Computed values

PdSi4P4 (P1, #1); DFT-r2SCAN; shear modulus: 59.4 GPa; Young's modulus: 148 GPa; Poisson ratio: 0.24; density: 3.51 g/cm³; hydrostatic bulk modulus: 95.1 GPa; universal anisotropy index: 0.61
lanthanum palladium germanide La4PdGe (Pmmn, #59); DFT-r2SCAN; absorption of a small sphere in water (400 to 700 nm): 17 μm²/μm³; absorption of a small sphere in water (700 to 1350 nm): 5.0 μm²/μm³